First-principles data

crystal	symmetry	method	result
Pr23Os7Tl4	P6_3mc	r²SCAN, from the Fermi surface	average unscreened plasma frequency 0.85 eV
CaNd3Te4	R-3m	r²SCAN, from the optical spectrum	ω_p,intra 3.98 eV
YRu2Ge2	I4/mmm	r²SCAN, with independent particles	film k at 193 nm 1.89; real part of the film's complex refractive index at 193 nm 2.22; thickness for OD 3 at 193 nm 55 nm
AuO	P21/c	DFT-r2SCAN	volumetric mass density 11.99 g/cm3; E_compound − E_competing phases 11 meV atom⁻¹; E_coh per atom 3.24 eV atom⁻¹
In2Ga3O7	R-3m	DFT-r2SCAN	E_f -1.85 eV atom⁻¹
Sc2In2Te3Se	R3m	DFT-r2SCAN	volumetric mass density 5.50 g/cm3; E_coh per atom 3.85 eV atom⁻¹; electronic DOS g(E_F) 0.06 per eV per atom
La4Ni2HfTiO12	P-1	r²SCAN+U	G 80 GPa; Young modulus 206 GPa
Ca4Sc2O5	P-3m1	r²SCAN, from the optical spectrum	ω_p,intra 3.08 eV